Calculated properties

Within r²SCAN, B at a vacancy trap on the C sublattice of dimolybdenum carbide (space group Pbcn) (B next to 6 Mo) (remark: not checked against measurements) is found to have a binding energy of interstitial B to the vacancy (positive if they attract, without zero-point energy) of 1.75 eV and a binding energy of interstitial B to the vacancy (positive if they attract, with zero-point energy) of 1.74 eV. An interstitial H atom adjacent to As on the Si site (H<sub>i</sub>–As<sub>Si</sub>) in 4H-silicon carbide (space group P6<sub>3</sub>mc) (on the quasi-cubic site of Si, net spin 0 μB at charge +2 and 1 μB at charge +1, in a metastable form at charge +2) was studied in HISS + one-dimensional multiphonon theory with HSE06 coupling (remark: one charge is never the lowest (negative U); the pair isn't bound at some charges; the carrier changes its orbital on the way; one vibration describes it poorly; such values missed their lab check badly, and real capture can be far faster), where its direct multiphonon capture cross-section at 300 K (hole capture at charge +1) equals 1.8e-19 cm². Within G0W0@ωB97X-D3(BJ)//ωB97X-D3(BJ), gaseous CoCl2(PMe3) (name: dichloro(trimethylphosphine)cobalt) (remark: not checked against measurements) is found to have a binding energy of occupied level 31 (counted from the highest, with levels of like energy grouped) of 16.3 eV, a binding energy of occupied level 32 (counted from the highest, with levels of like energy grouped) of 18.9 eV, a binding energy of occupied level 33 (counted from the highest, with levels of like energy grouped) of 23.4 eV, a binding energy of occupied level 34 (counted from the highest, with levels of like energy grouped) of 23.5 eV and a binding energy of occupied level 35 (counted from the highest, with levels of like energy grouped) of 25.4 eV. the aqueous cleavage of the Ge-Si bond of GeH2(SiH3)-SiH3 (a cluster model of SiGe) by OH⁻ (6 further explicit waters, etchant at 1 mol/L, direct path with no adduct) was studied in ωB97M-V/SMD//B3LYP-D4 (remark: this method missed its lab check; ωB97M-V's barriers for Ge and SiGe are far above those from measured etch rates), where its Gibbs energy barrier at 25 °C (largest rise from the reactants or any minimum reached first) equals 121.0 kJ/mol, its log10 of the Eyring rate per bond in s⁻¹ (25 °C, 1 mol/L of etchant) equals -8.4 and its log10 of the second-order Eyring rate constant per bond in L mol⁻¹ s⁻¹ (25 °C, dilute limit) equals -8.4. A C atom (bonded to 2 H, N and C; C-N 1.46 Å, C-C 1.53 Å; one of 3 alike) of intact adsorbed Hf(NEtMe)4 on clean In<sub>2</sub>O<sub>3</sub>(111) (bixbyite, space group Ia-3) (coverage 0.56 per nm²) was studied in r2SCAN on r2SCAN+rVV10 geometries, where its Bader charge of C (ground state) equals 0.46 e, its Bader charge of C (with the core hole, counting its charge) equals -0.71 e, its adsorbate's gain of Bader electrons with the core hole (which overstates the charge transfer) equals 0.16 and its range of the initial-state C 1s shifts over the like atoms (highest less lowest) equals 0.34 eV. a V_As centre in the near-interface region of Al<sub>2</sub>O<sub>3</sub> on cation-terminated In<sub>0.5</sub>Ga<sub>0.5</sub>As(001) (7.9 Å into the In0.5Ga0.5As from interface 1, the upper cation-terminated (001) face of In0.5Ga0.5As against Al2O3) was studied in TASK (remark: one site in one model; shallow levels aren't counted), where its stable charge with the Fermi level at the VBM of In0.5Ga0.5As equals 1 e and its stable charge with the Fermi level at the CBM of In0.5Ga0.5As equals -1 e. A Si atom (bonded to 3 Si at 2.35 to 2.41 Å; 2.1 Å from the defect's centre; 5.1 Å into the Si from the interface) at a Si vacancy (charge -1; spin moment 1 μB; 3.8 Å into the Si from the interface) in a stack of Si<sub>3</sub>N<sub>4</sub>/Si(001) stack was studied in PBEsol ΔSCF on HSE06 geometries (remark: atoms' shifts narrowly missed their lab check; one small model of the interface; atoms move off their sites; the frozen core made Si's shifts 12% too large in test molecules), where its initial-state part of the Si 2p shift (relative to the same atom without the defect) equals -0.49 eV and its final-state (screening) part of the Si 2p shift (relative to the same atom without the defect) equals -0.36 eV. Within HSE06 on r2SCAN geometries, the recoil ejection of HfF from the surface of rearranged form of amorphous HfO2 with F, then modified (O replaced by 2 F: 3.3 per nm²) (kick along the outward normal to the group HfF as a whole, which has 1 Hf-O and 5 Hf-F bonds to the surface and whose Hf lies 2.21 Å below the highest atom, 1.19 nm² cell at 0 K) (remark: not checked against measurements; a learned potential made the glass) is found to have a frozen-atom removal energy (to take neutral HfF far away with every atom frozen) of 22.32 eV.